Calculated properties

RhSi₃As₂ in No. 1, Ir_{Rh} (site 1 of 2), 1 of 6 replaced / HSEsol / theoretical widest gap near the Fermi level: 0.978 eV / theoretical gap between filled and empty levels: 0.978 eV
gamma-InSe in R3m, W substituting for In (site 2 of 2), 1 in 14 / HSE06+D3(BJ) (remark: doubtful: the moment doesn't fit the electron count, so bands are partly filled on this k-mesh) / theoretical widest gap near the Fermi level: 0.746 eV / theoretical gap between filled and empty levels: 0.000 eV / net spin moment of the cell: 1.25 μB / largest spin moment on one atom: 1.006 μB; vs lab value: undoped InSe (γ, R3m): band gap 1.25 eV (single crystal, 298 K, PL peak energy, exfoliated multilayer flake about 20 nm thick, photoluminescence)
NbAsO₅ in No. 85, Ta_{Nb}, 1 of 8 replaced / SG4 (remark: doubtful: the cell isn't fully relaxed) / theoretical widest gap near the Fermi level: 2.974 eV / theoretical gap between filled and empty levels: 2.974 eV
InGa₂P₃ in No. 6, As_{P} (site 6 of 6), 1 of 12 replaced / GGA-PBEsol / theoretical widest gap near the Fermi level: 0.896 eV / theoretical gap between filled and empty levels: 0.896 eV